Compound, Space group, Functional, Remark, Energy of mixing from NaBa2O6At and NaSr2O6At in the Fm-3m structure [meV/atom]
NaBaSrO6At, #216, PET-MAD-S 1.6+D3(BJ) (machine-learned potential), doubtful: the cell and its end members may not have kept one structure, 4.981